formula & system & method & remark & result \\
\hline
elementary step RuCl2* + * → RuCl* + Cl* on Ru(0001) & - & harmonic transition-state theory on rev-vdW-DF2 & this method missed its lab check on barriers & log10 kf(200 °C) in s⁻¹ 9.5; log10 kf(300 °C) in s⁻¹ 10.0; log10 kf(400 °C) in s⁻¹ 10.4; log10 kb (s⁻¹ per site, unit coverages) at 300 °C 7.0 \\
reaction cyclo[CH2CH2CH2CHCH]* → cyclo[CH2CH2CHCHCH]* + H* on Si-terminated NbSi2(10-12) & - & harmonic transition-state theory on r2SCAN+rVV10//rev-vdW-DF2 & the same calculation in rev-vdW-DF2 missed its lab check on barriers; the barrier may be too low, as DFT didn't follow the whole path & log10 kf(200 °C) in s⁻¹ 5.7; log10 kf(300 °C) in s⁻¹ 7.0; log10 kf(400 °C) in s⁻¹ 7.9; log10 kb (s⁻¹ per site, unit coverages) at 300 °C 5.3; log10 of the reactive uptake coefficient per gas-surface collision at T = 300 °C -0.4 \\
reaction SiHI2* → SiI2* + H* on Si-terminated ZrSi2(021) (axes c < a < b) & - & harmonic transition-state theory on r2SCAN+rVV10//rev-vdW-DF2 & the same calculation in rev-vdW-DF2 missed its lab check on barriers & log10 kf(200 °C) in s⁻¹ 7.3; log10 kf(300 °C) in s⁻¹ 8.3; log10 kf(400 °C) in s⁻¹ 9.0; log10 kb (s⁻¹ per site, unit coverages) at 300 °C 3.9 \\
Mo(110) surface reaction step N(CH3)2(s) + CH3OH(s) → HN(CH3)2(s) + CH3O(s), with (s) denoting an adsorbed surface species & - & harmonic transition-state theory on optB88-vdW//rev-vdW-DF2 & the same calculation in rev-vdW-DF2 missed its lab check on barriers & log10 of the forward rate constant in s⁻¹ at 200 °C, per site at unit coverages 8.0; log10 of the forward rate constant in s⁻¹ at 300 °C, per site at unit coverages 8.7; log10 of the forward rate constant in s⁻¹ at 400 °C, per site at unit coverages 9.3; log10 kb (s⁻¹ per site, unit coverages) at 300 °C 2.3 \\
the reaction Ni(CH3N(CH3)CHCH(CH3)O)(dmap)* → Ni(dmap)* + CH3N(CH3)CHCH(CH3)O* on Si-terminated NiSi2(111) & dmap: 1-dimethylamino-2-propoxide & harmonic transition-state theory on optB88-vdW//rev-vdW-DF2 & the same calculation in rev-vdW-DF2 missed its lab check on barriers; an earlier saddle may be higher & log10 kf(200 °C) in s⁻¹ 13.0; log10 kf(300 °C) in s⁻¹ 13.1; log10 kf(400 °C) in s⁻¹ 13.1; log10 kb (s⁻¹ per site, unit coverages) at 300 °C 1.1 \\
the reaction NO* → N* + O* on Ir(111) precovered with 9.7 O per nm² & 1.03 nm² cell & harmonic transition-state theory on RPBE//rev-vdW-DF2 & the layer rearranges into a higher form than its reference, and a lower one may exist; the barrier may be too high, as the path starts above the reactants' lowest state; the search may have missed a lower arrangement of the layer & log10 kf(200 °C) in s⁻¹ -14.7; log10 kf(300 °C) in s⁻¹ -10.0; log10 kf(400 °C) in s⁻¹ -6.8; log10 kb (s⁻¹ per site, unit coverages) at 300 °C 3.1 \\
reaction WH2Cp2* + O* → WH2(cyclo[CCHCHCHCH])(Cp)* + OH* on W(110) & - & harmonic transition-state theory on RPBE//rev-vdW-DF2 & the barrier may be far too high, as the path may not begin at the reactant's lowest pose & log10 of the forward rate constant in s⁻¹ at 200 °C, per site at unit coverages -6.1; log10 of the forward rate constant in s⁻¹ at 300 °C, per site at unit coverages -2.7; log10 of the forward rate constant in s⁻¹ at 400 °C, per site at unit coverages -0.3; log10 kb (s⁻¹ per site, unit coverages) at 300 °C 1.3 \\
loss of one H atom from adsorbed CHOH to the surface, forming HCO* and H*, on Si-terminated WSi2(112) in the tetragonal phase & - & harmonic transition-state theory on optB88-vdW//rev-vdW-DF2 & the same calculation in rev-vdW-DF2 missed its lab check on barriers; the surface itself rearranges & log10 kf(200 °C) in s⁻¹ 6.3; log10 kf(300 °C) in s⁻¹ 7.6; log10 kf(400 °C) in s⁻¹ 8.5 \\
the reaction CH3CH(CH2)CH3* → CH3C(CH2)CH3* + H* on Al-terminated Al3Ta(110) & - & harmonic transition-state theory on optB88-vdW//rev-vdW-DF2 & the same calculation in rev-vdW-DF2 missed its lab check on barriers & log10 kf(200 °C) in s⁻¹ 4.3; log10 kf(300 °C) in s⁻¹ 5.9; log10 kf(400 °C) in s⁻¹ 7.0; log10 kb (s⁻¹ per site, unit coverages) at 300 °C 10.3 \\
CH2NH* → CH2* + NH* on the Mo/N-terminated β-Mo2N(001) surface & - & harmonic transition-state theory on RPBE//rev-vdW-DF2 & - & log10 kf(200 °C) in s⁻¹ -2.4; log10 kf(300 °C) in s⁻¹ 0.4; log10 kf(400 °C) in s⁻¹ 2.4; log10 kb (s⁻¹ per site, unit coverages) at 300 °C -3.4; log10 of the reactive uptake coefficient per gas-surface collision at T = 300 °C -4.5 \\
the reaction CH3N(CH3)CH2C(CH3)(O)O* → CH3N(CH3)CHC(CH3)(O)O* + H* on Cu(111) & - & harmonic transition-state theory on optB88-vdW//rev-vdW-DF2 & the same calculation in rev-vdW-DF2 missed its lab check on barriers & log10 kf(200 °C) in s⁻¹ 5.2; log10 kf(300 °C) in s⁻¹ 6.8; log10 kf(400 °C) in s⁻¹ 7.9; log10 kb (s⁻¹ per site, unit coverages) at 300 °C 11.1 \\
elementary step SiH3Cl* → SiH2Cl* + H* on the Si-terminated (011) surface of PtSi (axes b < a < c) & - & harmonic transition-state theory on optB88-vdW//rev-vdW-DF2 & the same calculation in rev-vdW-DF2 missed its lab check on barriers & log10 kf(200 °C) in s⁻¹ 7.9; log10 kf(300 °C) in s⁻¹ 8.5; log10 kf(400 °C) in s⁻¹ 8.9; log10 kb (s⁻¹ per site, unit coverages) at 300 °C -1.3; log10 of the reactive uptake coefficient per gas-surface collision at T = 300 °C -3.3 \\
loss of one I atom from adsorbed SiFI2 to the surface, forming SiFI* and I*, on Si-terminated MoSi2(112) in the tetragonal phase & - & harmonic transition-state theory on optB88-vdW//rev-vdW-DF2 & the same calculation in rev-vdW-DF2 missed its lab check on barriers & log10 kf(200 °C) in s⁻¹ 12.1; log10 kf(300 °C) in s⁻¹ 12.2; log10 kf(400 °C) in s⁻¹ 12.2; log10 kb (s⁻¹ per site, unit coverages) at 300 °C 9.0 \\
the reaction Ni(tmeda)Cl* + AlH(CH3)2Cl* → NiH(tmeda)Cl* + Al(CH3)2Cl* on Al/Ni-terminated NiAl(110) & tmeda: tetramethylethylenediamine & harmonic transition-state theory on optB88-vdW//rev-vdW-DF2 & the same calculation in rev-vdW-DF2 missed its lab check on barriers; an earlier saddle may be higher; further bonds break past the saddle & log10 of the forward rate constant in s⁻¹ at 200 °C, per site at unit coverages 12.7; log10 of the forward rate constant in s⁻¹ at 300 °C, per site at unit coverages 12.6; log10 of the forward rate constant in s⁻¹ at 400 °C, per site at unit coverages 12.5; log10 kb (s⁻¹ per site, unit coverages) at 300 °C 6.7 \\
reaction Ti(N(CH3)2)2* + H* → Ti(N(CH3)2)* + HN(CH3)2* on Si-terminated C54-TiSi2(111) & - & harmonic transition-state theory on RPBE//rev-vdW-DF2 & the saddle is only one stage's, and another may be higher; DFT didn't follow the whole path & log10 of the forward rate constant in s⁻¹ at 200 °C, per site at unit coverages 3.4; log10 of the forward rate constant in s⁻¹ at 300 °C, per site at unit coverages 5.3; log10 of the forward rate constant in s⁻¹ at 400 °C, per site at unit coverages 6.6; log10 kb (s⁻¹ per site, unit coverages) at 300 °C 2.5 \\
the reaction CH3NHCCH2* → CH2CNHCH2* + H* on Ni(111) & - & harmonic transition-state theory on rev-vdW-DF2 & this method missed its lab check on barriers & log10 kf(200 °C) in s⁻¹ 5.5; log10 kf(300 °C) in s⁻¹ 6.8; log10 kf(400 °C) in s⁻¹ 7.7; log10 kb (s⁻¹ per site, unit coverages) at 300 °C 6.1 \\
C5H5* → cyclo[CCHCHCHCH]* + H* on Al/Ir-terminated IrAl(110) & - & harmonic transition-state theory on RPBE//rev-vdW-DF2 & - & log10 kf(200 °C) in s⁻¹ 5.5; log10 kf(300 °C) in s⁻¹ 6.9; log10 kf(400 °C) in s⁻¹ 7.9; log10 kb (s⁻¹ per site, unit coverages) at 300 °C 8.0 \\
reaction TiBr4* + Si* → TiBr3* + SiBr* on Si-terminated TiSi(210) (axes b < c < a) & - & harmonic transition-state theory on r2SCAN+rVV10//rev-vdW-DF2 & the same calculation in rev-vdW-DF2 missed its lab check on barriers & log10 of the forward rate constant in s⁻¹ at 200 °C, per site at unit coverages 6.6; log10 of the forward rate constant in s⁻¹ at 300 °C, per site at unit coverages 7.6; log10 of the forward rate constant in s⁻¹ at 400 °C, per site at unit coverages 8.3; log10 kb (s⁻¹ per site, unit coverages) at 300 °C 7.3 \\
SiH2N(C(CH3)(NCH3))(CH3)* → Me-amd* + SiH2* on Si-terminated RhSi(011) (MnP-type, b < a < c) & Me-amd: N,N'-dimethylacetamidinate & harmonic transition-state theory on r2SCAN+rVV10//rev-vdW-DF2 & the same calculation in rev-vdW-DF2 missed its lab check on barriers & log10 kf(200 °C) in s⁻¹ 5.5; log10 kf(300 °C) in s⁻¹ 6.7; log10 kf(400 °C) in s⁻¹ 7.6; log10 kb (s⁻¹ per site, unit coverages) at 300 °C 8.5 \\
decomposition of surface-bound RhCl(PF3)2 to surface-bound Rh(PF3)2 and Cl on Rh(111) already carrying 2.5 Cl adatoms per nm² & supercell area of 1.57 nm² & harmonic transition-state theory on r2SCAN+rVV10//rev-vdW-DF2 & the same calculation in rev-vdW-DF2 missed its lab check on clean surfaces' barriers; it may split as it lands; the slab's lower magnetic state isn't used; may be too fast, as any rise to the separated fragments isn't counted & log10 kf(200 °C) in s⁻¹ 11.9; log10 kf(300 °C) in s⁻¹ 12.1; log10 kf(400 °C) in s⁻¹ 12.2 \\
TiI4(a) + H(a) → TiI3(a) + HI(a) on Al3Ti(110) (Al-terminated) & - & harmonic transition-state theory on r2SCAN+rVV10//rev-vdW-DF2 & the same calculation in rev-vdW-DF2 missed its lab check on barriers; may include the slab's own magnetism; probably too high; only an estimate, as no saddle converged & log10 of the forward rate constant in s⁻¹ at 200 °C, per site at unit coverages -3.6; log10 of the forward rate constant in s⁻¹ at 300 °C, per site at unit coverages -0.3; log10 of the forward rate constant in s⁻¹ at 400 °C, per site at unit coverages 2.1 \\
reaction Al(CH3CH(CH2)CH3)2(Me-amd)* → Al(CH3CH(CH2)CH3)2* + Me-amd* on Al-terminated RuAl(100) & Me-amd: N,N'-dimethylacetamidinate & harmonic transition-state theory on rev-vdW-DF2 & this method missed its lab check on barriers; no saddle was found on the path & log10 kf(200 °C) in s⁻¹ 12.0; log10 kf(300 °C) in s⁻¹ 12.4; log10 kf(400 °C) in s⁻¹ 12.7; log10 kb (s⁻¹ per site, unit coverages) at 300 °C 10.1; log10 of the reactive uptake coefficient per gas-surface collision at T = 300 °C 0.0 \\
the reaction CH2CCH* → CHCCH* + H* on N-terminated ε-TaN(10-11) & - & harmonic transition-state theory on RPBE//rev-vdW-DF2 & - & log10 kf(200 °C) in s⁻¹ -3.2; log10 kf(300 °C) in s⁻¹ -0.2; log10 kf(400 °C) in s⁻¹ 1.9; log10 kb (s⁻¹ per site, unit coverages) at 300 °C 1.7 \\
the reaction SiH3N(CH3)2* → SiH2N(CH3)2* + H* on Ni-terminated δ-Ni2Si(100) (axes b < a < c) precovered with 1.3 iPr-amd per nm² & 1.57 nm² cell, iPr-amd: N,N'-diisopropylacetamidinate & harmonic transition-state theory on r2SCAN+rVV10//rev-vdW-DF2 & the same calculation in rev-vdW-DF2 missed its lab check on clean surfaces' barriers; the surface itself rearranges; the layer rearranges into a higher form than its reference, and a lower one may exist; may be too fast, as any rise to the separated fragments isn't counted & log10 kf(200 °C) in s⁻¹ 10.6; log10 kf(300 °C) in s⁻¹ 10.8; log10 kf(400 °C) in s⁻¹ 11.0 \\
CH3CH(ads) → CH2CH(ads) + H(ads) on NiSi(010) (Ni/Si termination, b < a < c) & - & harmonic transition-state theory on RPBE//rev-vdW-DF2 & the barrier may be too low, as DFT didn't follow the whole path & log10 kf(200 °C) in s⁻¹ 0.1; log10 kf(300 °C) in s⁻¹ 2.2; log10 kf(400 °C) in s⁻¹ 3.7; log10 kb (s⁻¹ per site, unit coverages) at 300 °C 4.5 \\
dissociation of adsorbed CH3NHCH2CH2N(CH3)CH3 into CH3N(CH3)CH2CH2NCH3* and H* on Si-terminated CoSi2(111) & - & harmonic transition-state theory on r2SCAN+rVV10//rev-vdW-DF2 & the same calculation in rev-vdW-DF2 missed its lab check on barriers & log10 kf(200 °C) in s⁻¹ 6.8; log10 kf(300 °C) in s⁻¹ 8.0; log10 kf(400 °C) in s⁻¹ 8.8; log10 kb (s⁻¹ per site, unit coverages) at 300 °C 4.1; log10 of the reactive uptake coefficient per gas-surface collision at T = 300 °C 0.0 \\
Me-amd* + SiH2* formation from SiH2N(C(CH3)(NCH3))(CH3)* on (110)-oriented, Ru/Si-terminated RuSi in its CsCl-type phase & Me-amd: N,N'-dimethylacetamidinate & harmonic transition-state theory on RPBE//rev-vdW-DF2 & - & log10 kf(200 °C) in s⁻¹ 3.8; log10 kf(300 °C) in s⁻¹ 5.3; log10 kf(400 °C) in s⁻¹ 6.4; log10 kb (s⁻¹ per site, unit coverages) at 300 °C 8.5 \\